First-principles data

Crystal, Symmetry, System, Functional, Remark, Highest Γ-point phonon frequency [1/cm]
CsCl-type RuAl, -, -, DFT (LDA), without LO-TO splitting, 326
Li2GaAlGe2, "R3m, rhombohedral", shear strain of +5.4% between the [11-20] and [0001] directions, DFT-PBE, without LO-TO splitting, 358
Ti4Hf2C5, R-3m, -, PET-OMat-S (machine-learned potential), without LO-TO splitting, 727
Si5CGe4, "Imm2, orthorhombic", "(001) plane strained biaxially by +1.5%, remaining dimensions unchanged", DFT-PBEsol, without LO-TO splitting, 709
Pb3Si5, Pmm2, -, DFT-PBEsol, without LO-TO splitting, 442
BaCaTi2O6, "P4mm, tetragonal", -, MACE-MPA-0+D3(BJ) (machine-learned potential), without LO-TO splitting, 762
Co2Ni2Al3, "R-3m, rhombohedral", -, MEAM (force field), without LO-TO splitting, 379
Gd2O2Se, "P-3m1, trigonal", -0.75% uniaxial strain parallel to [0001], SevenNet-l3i5+D3(BJ) (machine-learned potential), without LO-TO splitting, 414